[PBEsol] L12 Fe3Ni(111) surface, film 4.1 angstroms in thickness: density of states within about 0.2 eV of the Fermi level = 1.182 states/eV per atom, spin polarisation near the Fermi level = -74.04 %, largest spin moment on one atom = 2.764 μB
[PBEsol] gallium aluminum phosphide (Ga2AlP3) (P3m1), (11-20) slab, film 3.9 angstroms in thickness: ionization potential = 5.80 eV
[PET-MAD-S 1.6+D3(BJ) (machine-learned potential)] Bi2Sb2Se3Te3 (Cm), neutral Te-on-Bi antisite (next to 3 Se and 3 Te), 30-atom cell, from the pure elements: formation energy = 1.29 eV
[r2SCAN+rVV10] CrSBr (Pmmn), neutral Cr vacancy, 36-atom cell: net spin moment of the cell = 30 μB, largest spin moment on one atom = 2.773 μB
[PBE] Pt-Al compound Pt2Al3 (P-3m1), (10-10) slab, film 3.6 angstroms in thickness: work function = 4.55 eV
[LDA] hafnium tin sulfide (HfSn4S10) (C2/m) (remark: doubtful: it includes the strain energy of another functional's geometry): formation energy = -0.73 eV per atom
[PET-OMat-S (machine-learned potential)] Ru-Co-Rh compound Ru2Co3Rh (P3m1): volume = 12.6 Å³ per atom
[AM05] Tl2ZnICl3 (P21): calculated band gap = 3.42 eV
[AM05] GaAl2PAs2(010) surface (Imm2), film 12.0 angstroms in thickness (remark: doubtful: it includes the strain energy of another functional's geometry): surface energy = 0.81 J/m²
[PBE] TaAs (tantalum arsenide) (I41md), (100) slab, film 6.9 angstroms in thickness: ionization potential = 4.79 eV
[PBEsol+D3] rhombohedral bismuth(III) selenide (R-3m), 2D sheet, 1-layer: ionization potential = 5.90 eV
[optB86b-vdW] InGaSe2 (P3m1), sheet, 4 layers (remark: doubtful): ionization potential = 5.73 eV
[PET-MAD-S 1.6+D3(BJ) (machine-learned potential)] Bi3SbTe6 (Cm): volume = 34.5 Å³ per atom
[SevenNet-0 (machine-learned potential)] barium lanthanum gallium oxide (BaLaGaO4) (I4mm), neutral V_{O} center (next to 1 Ga), relative to the pure elements, supercell of 35 atoms: formation energy = 4.69 eV
[PBE+D3(BJ)] BiSbSe2Te, As_{Se} center (next to 1 Bi and 2 Sb) in a sheet, 1-in-8 replacement (remark: doubtful): work function = 5.51 eV
[PBE] Ti4CN3(110) surface (P4/mmm), film 10.7 angstroms in thickness: work function = 3.15 eV
[PBE+D3(BJ)] Ga8Te2SeS5 (P3m1) (remark: doubtful: the gap is so narrow that the bands may be crossed or inverted): calculated band gap = 0.12 eV
[WC] tin silicide (SnSi5) (P21/m) (remark: doubtful: the gap is so narrow that the bands may be inverted): mean electron effective mass = 0.26 electron masses
[PBEsol] CoPdNi (P3m1): bulk modulus = 217 GPa
[PBEsol] Al4As3PO16 (I-4): volume = 16.2 Å³ per atom
[SevenNet-l3i5 (machine-learned potential)] MgZnF4 (P-421m): shear modulus (Hill average) = 41.05 GPa, Young's modulus (Hill average) = 107.5 GPa, elastic constant C11 = 118.1 GPa, elastic constant C12 = 81.07 GPa, elastic constant C13 = 69.16 GPa, elastic constant C33 = 178.3 GPa
[PBE0] strontium calcium magnesium fluoride (Sr2CaMgF8) (I4/mmm): calculated band gap = 9.02 eV
[PET-OMat-S (machine-learned potential)] scheelite-type calcium molybdate(001) surface, film 5.8 angstroms in thickness: surface energy = 0.35 J/m²
[LDA] In2Al3P4As (R3m), (11-20) surface, 8.0 Å film: ionization potential = 5.53 eV
[PBEsol] 4H-ZnS (P63mc), Bi substituting for Zn (site 1 of 2), 1 in 16: substitution energy = 3.48 eV
[r2SCAN+rVV10] SnO2 (P3221), (0001) surface, 8.4 Å film: ionization potential = 7.52 eV [observed: SnO2 (P42/mnm): ionisation energy = 7.9 eV (valence band maximum relative to vacuum)]
[HSE06@PBE] lead tin oxide (PbSnO2) (Imma), (110) slab, film 3.9 angstroms in thickness: calculated smallest direct gap = 2.469 eV
[PET-MAD-S 1.6 (machine-learned potential)] wurtzite MgSe (P63mc): volume = 26.4 Å³ per atom
[PBEsol] NiSi2 (Fm-3m), (111) surface, 15.6 Å film: work function = 4.63 eV [observed: NiSi2 (Fm-3m): work function = 5.03 eV]
[PBE+D3(BJ)] indium gallium sulfide (InGaS2) (R3m), 2D sheet, 1-layer (remark: doubtful): electron affinity = 4.23 eV
[PBE+D3(BJ)] WSSe (R3m), 2D sheet, number of layers: 3: mean distance to the nearest neighbour = 2.454 Å, height between the outermost atoms = 15.79 Å, mean spacing of the layers = 6.264 Å
[PET-MAD-S 1.6+D3(BJ) (machine-learned potential)] SnSiGe2 (I-42d), neutral V_{Si} center, referenced to the elemental phases, 32 atoms per supercell, biaxial ε∥ = -3% in (001): formation energy = 1.98 eV